First-principles data

vdW-DF-cx gives W3TaS5Se3 in Cm (biaxially strained by +1% in the (100) plane) a DOS within ~0.4 eV of EF of 0.250 states/eV per atom. AM05 gives LaAu2SbAs in P4/nmm (on the lattice of LaPd2SbAs) (remark: doubtful) a DOS within ~0.2 eV of EF of 0.255 states/eV per atom. HSE06 hybrid DFT gives FeGe2F6 in P-1 (-3% biaxial (001) strain at constant perpendicular cell length) a magnetic moment per atom of 0.44 μB per atom. DFT-LDA gives CuPtCo4 in P-6 a magnetic moment per atom of 1.16 μB per atom.